compound, space group, method, result, experiment
Ti2MnNi3Sb3, Amm2, DFT-r2SCAN, shear modulus 46 GPa; Young's modulus 123 GPa, -
tetragonal HfO2, P42/nmc, "PBEsol, of the electrons alone, at long wavelengths", refractive index 2.276; birefringence 0.112, HfO2 (phase not stated): refractive index 1.95 (infrared)